DFT results

Compound; Symmetry; Method; Heat of formation [eV atom⁻¹]
Pt₂Ti₂GeSi; P-4m2, tetragonal; PET-OMAD-S (machine-learned potential); -0.94
barium hexafluoroplumbate; R-3m, rhombohedral; r2SCAN+SOC; -2.92
SnSrS₃; C2/m, monoclinic; SevenNet-l3i5 (machine-learned potential); -0.99
HfZrTiS6; P3m1; r2SCAN+D3(BJ); -1.76